Computed values

Si(100)-(2×1):Cl with one Cl per dimer atom, reaction Cl* + Ge2H6 → H* + GeH2(GeH3)Cl, 1.18 nm² periodic slab model; HSE06-D3(BJ)//r²SCAN+rVV10 (remark: r2SCAN+rVV10 missed its lab check on barriers); Ea from the adsorbed state 1.51 eV; ΔETS (vs. separated reactants) 1.18 eV
amorphous InGaZnO₄ with a low mass density of 5.53 g cm⁻³, Ga atom (bonded to 4 O; 3.30 Å from the defect) at an O vacancy holding two H (charge 0; as two H on metals; the missing O was bonded to 1 In, 1 Ga and 1 Zn; nearest metals Zn at 2.6 Å, In at 2.6 Å, Ga at 2.7 Å, Zn at 2.9 Å and Zn at 3.2 Å); HSE06 on r²SCAN geometries (remark: such values missed their lab check; a learned potential made the glass; the sign means little, as η is near 1); C_Q(⁷¹Ga) 16.0 MHz
amorphous SiO2 with 4.1 OH per nm², reaction Ru(tmm)(CO)3 → Ru(tmm)(CO)2* + CO (Ru(tmm)(CO)3 = tricarbonyl(trimethylenemethane)ruthenium) at a full inhibitor layer of pivalic acid (bound by tBuCOOH + OH* → C5H9O2* + H2O; 2.8 per nm²), 1.45 nm² cell, gas at 10 Pa; transition-state theory on optB88-vdW//r²SCAN+rVV10 (remark: not checked against measurements; one patch of a glass that a learned potential made; the slab has a lower form; with estimated vibrations); log₁₀ of the net reaction rate per surface site (s⁻¹) at 150 °C, side reactions ignored -21.9; log₁₀ of the net reaction rate per surface site (s⁻¹) at 250 °C, side reactions ignored -18.0; log₁₀ of the net reaction rate per surface site (s⁻¹) at 350 °C, side reactions ignored -15.4
clean Ru(0001), surface Ru atom (bonded to H and 9 Ru, and to Si of the adsorbate; 0.1 Å above the adsorbate-free surface's top heavy atom; one of 2 alike) beside reacted SiH2(NHtBu)2 (split into C8H21N2Si (on Ru) and H (on Ru)), adsorbed at an areal density of 0.63/nm²; r²SCAN+rVV10 (remark: other products may be lower); length of the Ru–H bond 1.81 Å; minimum Ru–Ru bond length 2.64 Å; d_max(Ru–Ru) 2.79 Å; Ru(surface)-Si(adsorbate) bond distance 2.35 Å